Computed values

[BEEF-vdW] SnCsF2Br (Cm): directionally averaged hole effective mass (harmonic mean) = 0.860 m0
[r²SCAN] CaSrS2 (I41/amd): directionally averaged hole effective mass (harmonic mean) = 0.545 m0
[r²SCAN] AcLi2BS4 (I-42m): directionally averaged hole effective mass (harmonic mean) = 0.790 m0
[DFT-LDA] ZrS2 (R-3m): directionally averaged hole effective mass (harmonic mean) = 0.649 m0
[AM05] Mg8S6TeSe (I-42m): directionally averaged hole effective mass (harmonic mean) = 0.818 m0
[GGA-PBEsol] ZnCd2BeS4 (R3m): directionally averaged hole effective mass (harmonic mean) = 0.433 m0, arithmetic mean of the Voigt and Reuss shear moduli = 23.84 GPa, Hill-averaged Young's modulus = 64.16 GPa, single-crystal elastic constant C11 = 96.78 GPa, single-crystal elastic constant C12 = 48.43 GPa
[r2SCAN+D3(BJ)] InTe (R-3m), isolated sheet, 3L: directionally averaged hole effective mass (harmonic mean) = 2.356 m0
[rSCAN] Ga2YLaO6 (R32) (remark: doubtful): directionally averaged hole effective mass (harmonic mean) = 1.697 m0